Calculated properties

| crystal | symmetry | case | functional | remark | result |
|---|---|---|---|---|---|
| Ga₂NiLa | Cmcm | - | r2SCAN meta-GGA | - | average volume per atom 19.3 Å3/atom |
| Bi₁₁Mg₁₂Ba₆Sb | P31m | - | HSE06 hybrid DFT | - | computed bandgap 1.14 eV |
| Zn₄Cu₃Pd | I4/mmm | (1 1 4) surface plane | r2SCAN meta-GGA | - | surface formation energy 1.29 J/m^2 |
| Sr₄GeSiB₄O₁₄ | P1 | - | r2SCAN, of the electrons alone, at long wavelengths | - | birefringence δ 0.023; index of refraction (n) 1.721 |
| VLiS₂ | P31m | - | r2SCAN meta-GGA | the magnetic order is undecided | highest magnetic moment on any atom 1.75 Bohr magnetons; magnetic polarization J 0.37 T; energy change from FM to the most stable non-FM ordering 0.0 meV per magnetic atom |
| Bi₄CuGeIr₇Te₃Se₈ | R3 | (11-20) surface plane | r2SCAN meta-GGA | may be polar | surface formation energy 0.98 J/m^2 |
| Ti4BCS2 | P-3m1 | - | r2SCAN meta-GGA | - | magnetic moment 0.00 Bohr magnetons per atom |
| Sc2VMoC4 | R-3m | - | r2SCAN meta-GGA | - | mass per unit volume 5.49 g cm⁻³; formation energy ΔE_cp relative to the most competing phases 81 meV per atom; cohesive energy 6.61 eV per atom; DOS at the Fermi level 0.34 per eV per atom |